Simulation summary

- chalcopyrite cadmium germanium phosphide (#122), at T = 300 K: r2SCAN meta-GGA median free path (heat carriers) 340 nm, median speed (heat carriers) 2.6 km/s, median lifetime (heat carriers) 120 ps
- YNbRh2Bi2 (Pmn21), at 300 K: r2SCAN meta-GGA median free path (heat carriers) 61 nm, median speed (heat carriers) 2.1 km/s, median lifetime (heat carriers) 26 ps